{"formula": "Cu3SrS3", "sg": "P63/m", "xc": "r²SCAN", "closest Cu–S contact distance [Å]": 2.20, "closest Sr–S contact distance [Å]": 3.01}
{"formula": "K4Cu3Cl10", "sg": "I4/mmm", "xc": "r²SCAN", "closest Cu–Cl contact distance [Å]": 2.38, "closest K–Cl contact distance [Å]": 3.14}
{"formula": "AgCu4Sr", "sg": "Cmmm", "xc": "r²SCAN", "dNN(Cu–Cu) [Å]": 2.48, "closest Cu–Ag contact distance [Å]": 2.74, "closest Sr–Cu contact distance [Å]": 3.00}
{"formula": "Au4In", "sg": "Imma", "xc": "r²SCAN", "dNN(Au–Au) [Å]": 2.78, "closest Au–In contact distance [Å]": 2.85}